Calculated properties

1. Au₃Mg (Pm3̄m): PET-OMAD-S (machine-learned potential) VRH shear modulus G 29.85 GPa, E_VRH 83.16 GPa, C11 161.7 GPa, C12 112.9 GPa, C44 34.17 GPa, Poisson's ratio (Voigt–Reuss–Hill average) 0.393
2. Na₂SrPbS₄ (I4̄2m): PET-MAD-S 1.6 (machine-learned potential) VRH shear modulus G 10.97 GPa, E_VRH 29.37 GPa, C11 63.21 GPa, C12 11.13 GPa, C13 19.07 GPa, C33 48.32 GPa
3. Al3PAsSb (P3m1): PET-OMAD-S (machine-learned potential) VRH shear modulus G 32.69 GPa, E_VRH 83.71 GPa, C11 108.8 GPa, C12 41.97 GPa, C13 34.97 GPa, C33 130.8 GPa
4. Mg₃SSeTe (P3m1): r²SCAN VRH shear modulus G 16.52 GPa, E_VRH 44.34 GPa, C11 70.75 GPa, C12 37.34 GPa, C13 31.02 GPa
5. MnPtSb (F4̄3m): SevenNet-l3i5 (machine-learned potential) VRH shear modulus G 21.21 GPa, E_VRH 59.72 GPa, C11 124.7 GPa, C12 99.55 GPa, C44 30.14 GPa, Poisson's ratio (Voigt–Reuss–Hill average) 0.408
6. MgHgZn4S6 (R3m): PET-OMat-S (machine-learned potential) VRH shear modulus G 26.50 GPa, E_VRH 69.52 GPa, C11 97.05 GPa, C12 45.24 GPa, C13 38.04 GPa, C33 118.7 GPa
7. antimony (Pm3̄m): PET-OMat-S (machine-learned potential) VRH shear modulus G 28.39 GPa, E_VRH 68.43 GPa, C11 133.5 GPa, C12 -8.71 GPa, C44 13.63 GPa, Poisson's ratio (Voigt–Reuss–Hill average) 0.205; vs observed: Sb (A7, R-3m): shear modulus = 19.6 GPa; Sb (R-3m): Young's modulus = 80 GPa (293 K); Sb (rhombohedral, R-3m): Poisson's ratio = 0.33 (polycrystal, derived from measured elastic moduli)
8. PbSnPCl (R3m): PET-OMat-S (machine-learned potential) VRH shear modulus G 13.97 GPa, E_VRH 35.53 GPa, C11 62.15 GPa, C12 20.18 GPa, C13 18.65 GPa, C33 23.65 GPa
9. HfZr₂TaN₄ (P4mm): MACE-MPA-0 (machine-learned potential) VRH shear modulus G 105.5 GPa, E_VRH 281.1 GPa, C11 436.1 GPa, C12 264.4 GPa, C13 174.8 GPa, C33 429.2 GPa
10. Ga₂SeS (P6̄m2): PBE+D3(BJ) VRH shear modulus G 20.63 GPa, E_VRH 51.38 GPa, C11 101.2 GPa, C12 25.86 GPa, C13 10.22 GPa
11. CdS (F-43m), on the lattice of CdSe: Stillinger-Weber (force field) VRH shear modulus G 36.02 GPa, E_VRH 85.14 GPa, C11 84.88 GPa, C12 24.45 GPa, C44 40.51 GPa, Poisson's ratio (Voigt–Reuss–Hill average) 0.182; vs observed: unstrained CdS (P63mc): Young's modulus = 45 GPa, Poisson's ratio = 0.38; unstrained CdS (hexagonal, P63mc): shear modulus = 15 GPa (polycrystal, 293 K)
12. Sr3PBi (Pm-3m): GGA-PBEsol VRH shear modulus G 23.16 GPa, E_VRH 56.34 GPa, C11 87.52 GPa, C12 5.94 GPa, C44 15.55 GPa, Poisson's ratio (Voigt–Reuss–Hill average) 0.217